We ran DFT (r2SCAN) on Pb12O17 (P2/m) and found that its modulus of elasticity in shear is 14 GPa and its elastic modulus is 39 GPa.
When MgTi₂O₄ (I4₁/a, tetragonal) is calculated with r²SCAN+U, the modulus of elasticity in shear is 66 GPa and the elastic modulus is 174 GPa.